Computed values

compound, case, theory, remark, result
Al(CH3)Cl2* → Al(CH3)Cl* + Cl* on the Al-terminated Ni2Al3(10-11) surface, -, rev-vdW-DF2, this method puts whole depositions too far uphill, "energy change of the surface reaction, each species adsorbed on its own 0.18 eV"
the reaction CHCHCCH* → CHCCHC* + H* on Rh(100), -, rev-vdW-DF2, not checked against measurements, "energy change of the surface reaction, each species adsorbed on its own 0.10 eV"
amorphous HfSiO4, "reaction Si-O + NH3 → Si-NH2 + H-O of one molecule with one Si-O bond, at one 1.62 Å bond picked as typical, with the attacked Si bonded to 4 O, and the leaving O to 2 Si at an angle of 138° to the bond", rev-vdW-DF2 on r2SCAN+rVV10 geometries, the same calculation in r2SCAN+rVV10 missed its lab check on reaction energies; a learned potential made the glass; other bonds change too; the search is unsure in glasses with a metal, reaction energy relative to the gas-phase molecule and the pristine glass (negative = exothermic) 0.69 eV
"loss of one H atom from adsorbed N2H4 to the Ru(10-15) surface, leaving NH2NH* and H*, at a C2H5 precoverage of 5.9 per nm²", surface cell area 1.35 nm², RPBE//rev-vdW-DF2, "not checked against measurements; the layer rearranges into a lower form than its reference; the layer rearranges into a higher form than its reference, and a lower one may exist; the layer has a lower arrangement that the search missed; the search may have missed a lower arrangement of the layer", "energy change of the surface reaction, each species adsorbed on its own -0.13 eV"
BH3(ads) → BH2(ads) + H(ads) on Mo(321) at a Cl precoverage of 7.2 nm⁻², surface cell area 1.11 nm², optB88-vdW//rev-vdW-DF2, "not checked against measurements; the layer rearranges into a higher form than its reference, and a lower one may exist", "energy change of the surface reaction, each species adsorbed on its own -0.46 eV"
elementary step cyclo[CCHCHCH(O)CHCH]* + O* -> cyclo[CCCHCH(O)CHCH]* + OH* on the Ir(100) surface, -, optB88-vdW//rev-vdW-DF2, not checked against measurements, "energy change of the surface reaction, each species adsorbed on its own -0.02 eV"
OH-terminated amorphous InGaZnO4 (6.9 OH nm⁻²), "reaction O-H* + SnBr4 → O-SnBr3* + HBr (first ligand exchange), 1.16 nm² supercell", HSE06-D3(BJ)//r2SCAN+rVV10, not checked against measurements; one patch of a glass that a learned potential made; other bonds change too, reaction energy from separated reactants to separated products -0.54 eV; reaction energy from isolated reactants to adsorbed products (before desorption) -1.01 eV; energy cost of releasing the product molecule from the surface into the gas phase 0.47 eV
amorphous TeO2, "reaction Te-O + H2O → Te-OH + H-O of one molecule with one Te-O bond, at one 1.86 Å bond picked as typical, with the attacked Te bonded to 4 O, and the leaving O to 2 Te at an angle of 156° to the bond", PBE0-D3(BJ) on r2SCAN+rVV10 geometries, the same calculation in r2SCAN+rVV10 missed its lab check on reaction energies; a learned potential made the glass, reaction energy relative to the gas-phase molecule and the pristine glass (negative = exothermic) 0.22 eV
Hf(CH2)* → Hf* + CH2* on the Si-terminated HfSi(210) surface (b < c < a setting), -, RPBE//rev-vdW-DF2, this method puts whole depositions too far uphill, "energy change of the surface reaction, each species adsorbed on its own 0.56 eV"
reaction Ni(tmeda)Cl* → Ni(tmeda)* + Cl* on Al-terminated NiAl(100), tmeda: tetramethylethylenediamine, rev-vdW-DF2, this method puts whole depositions too far uphill, "energy change of the surface reaction, each species adsorbed on its own -0.10 eV"
Si0.5Ge0.5(100)-(2×1) slab with every dimer atom bonded to a single F, "etch step (*Si)2SiF2 + F(g) → (*Si)SiF3 + *Si• (F• breaking the Si-Si back bond; once the site has reacted with 1 F2), initial Si coordination: F at 1.59, F at 1.59, Si at 2.34, Si at 2.35 Å, lateral cell area 1.22 nm²", rev-vdW-DF2//r2SCAN+rVV10, not checked against measurements; its electronic state is in doubt; one random arrangement of the alloy, ΔE_rxn (separated reactants → product) -4.14 eV
amorphous silicon oxycarbide with 9% C and no H (modelled as Si42C10O64), "reaction Si-O + HBr → Si-Br + H-O of one molecule with one Si-O bond, at one 1.67 Å bond picked as typical, with the attacked Si bonded to 3 O and 1 C, and the leaving O to 2 Si at an angle of 131° to the bond", PBE0-D3(BJ) on r2SCAN+rVV10 geometries, the same calculation in r2SCAN+rVV10 missed its lab check on reaction energies; the glass is a bond-switching model, reaction energy relative to the gas-phase molecule and the pristine glass (negative = exothermic) 0.69 eV